First-principles data

Crystal	Symmetry	System	Method	Theoretical E_gap [eV]	lab value
Pt₃Ni₃PdSi₂	I4̄m2	at 6 GPa	MS2	0.0	-
TiZrVTe₆	Cm	constrained to the HfZrVTe₆ lattice	r²SCAN+rVV10	0.0	-
WPd₃Cu₂	P4/mmm	(001) plane strained biaxially by -1%	HSE03	0.0	-
ZrAs2O6F2	P-3m1	-	GW (G₀W₀@HSE06)	7.4	-
In₂B₂As₃Sb	Fmm2	at 1 GPa	HSE06	0.0	-
Co₃Si	P6₃/mmc	uniaxial strain ε = +3% along [0001]	HSE06	0.0	unstrained Co3Si (phase not stated): band gap 0 eV (metallic, no gap)
InGe₂Te₃	Immm	+3% equibiaxial strain in (001), other strain components zero	HISS+SOC	0.0	-
RbKP6	P4/nbm	-	MGGAC	1.8	-